Calculated properties

tetragonal Ca3Ag2 (P4/mbm, no. 127), (100) facet, 16.0 Å thin film / r²SCAN / γ_surf 0.69 J/m2
rhombohedral Ge6SiC (R3m, no. 160), (11-20) facet, 9.5 Å thin film / HISS (remark: doubtful: this k-mesh is coarse for a metal) / ionization energy 5.05 eV